Calculated properties

Within ωB97M-V//r²SCAN+rVV10, the reaction O-[C6H15Si]* + Hf(NMe2)4 → O-Hf(NMe2)3* + [C6H15Si]NMe2 (Hf(NMe2)4 = tetrakis(dimethylamido)hafnium) at a full inhibitor layer of butyl(dimethylamino)dimethylsilane (bound by SiMe2(nBu)(NMe2) + H* → SiC6H15* + C2H7N; 2.5 per nm²), less one molecule per cell, on amorphous HfO2 with 6.7 OH per nm² (1.19 nm² cell) (remark: not checked against measurements; one patch of a glass that a learned potential made; other bonds change too) is found to have a reaction energy from the separated reactants to the adsorbed products of -0.33 eV and an overall reaction energy, separated reactants to separated products of -1.00 eV.